Calculated properties

Crystal	Case	Method	Remark	Result
amorphous In-Ga oxide (In:Ga = 2:1)	In atom (bonded to 6 O at 2.13 to 2.30 Å), defect-free, quenched sample 5	LAK on r2SCAN geometries	such values missed their lab check, which had only other elements; a learned potential made the glass	quadrupole coupling C_Q of ¹¹⁵In 180 MHz
amorphous In-Ga-Zn oxide (In:Ga:Zn = 3:1:1)	In atom (bonded to 6 O; to 5 O without the defect; 3.03 Å from the defect) at an O vacancy (charge +2; the missing O was bonded to 3 In; nearest metals In at 2.4 Å, In at 2.5 Å, In at 3.0 Å, Zn at 3.1 Å and In at 3.2 Å)	r2SCAN	such values missed their lab check, which had only other elements; a learned potential made the glass	quadrupole coupling C_Q of ¹¹⁵In -133 MHz; field-gradient asymmetry η 0.64
amorphous InZnO_x (In/Zn = 1/2)	In atom (bonded to 5 O; to 6 O without the defect; 3.42 Å from the defect) at an O vacancy with two H 4.3 Å away (charge 0; as two H on metals; the missing O was bonded to 4 In; the metals nearest to the vacant site are In at 2.2 Å, In at 2.7 Å, In at 2.7 Å, In at 2.9 Å and Zn at 3.0 Å)	HSE06 on r2SCAN geometries	such values missed their lab check, which had only other elements; a learned potential made the glass; includes a lasting rearrangement of the glass	quadrupole coupling C_Q of ¹¹⁵In 273 MHz
a-InGaZnO (In:Ga:Zn = 3:2:1)	In atom (bonded to 5 O; 3.13 Å from the defect) at an O vacancy (charge 0; the missing O was bonded to 1 In, 1 Ga and 1 Zn; nearest metals Zn at 1.5 Å, Ga at 1.7 Å, In at 2.5 Å, In at 3.1 Å and Ga at 3.4 Å)	LAK on r2SCAN geometries	such values missed their lab check, which had only other elements; a learned potential made the glass	quadrupole coupling C_Q of ¹¹⁵In -398 MHz
a-InGaZnO (In:Ga:Zn = 2:3:1)	In atom (bonded to 5 O; 3.90 Å from the defect) at an O vacancy with one H 2.5 Å away (charge -1; as H on metal; the missing O was bonded to 2 Ga and 1 Zn; the metals nearest to the vacant site are Ga at 1.4 Å, Zn at 1.6 Å, Ga at 2.9 Å, Ga at 3.4 Å and Zn at 3.4 Å)	r2SCAN	such values missed their lab check, which had only other elements; a learned potential made the glass; metals trap two of the electrons, and in HSE06 such forms are almost never as stable as charge +1	quadrupole coupling C_Q of ¹¹⁵In 124 MHz; field-gradient asymmetry η 0.58
amorphous InZnO_x (In/Zn = 2/1)	In atom (bonded to 5 O at 2.08 to 2.23 Å), defect-free, melt-quenched sample 8	LAK on r2SCAN geometries	such values missed their lab check, which had only other elements; a learned potential made the glass	quadrupole coupling C_Q of ¹¹⁵In -151 MHz
amorphous InZnO_x (In/Zn = 5/1)	In atom (bonded to 5 O; 3.63 Å from the defect) at interstitial H (charge -1; as a hydroxyl; nearest metals In at 2.6 Å, In at 3.0 Å, In at 3.0 Å, In at 3.3 Å and In at 3.3 Å)	LAK on r2SCAN geometries	such values missed their lab check, which had only other elements; a learned potential made the glass; the structure isn't a minimum in HSE06; it may ionize in a larger cell; metals trap two of the electrons, and in HSE06 such forms are almost never as stable as charge +1; includes a lasting rearrangement of the glass	quadrupole coupling C_Q of ¹¹⁵In 220 MHz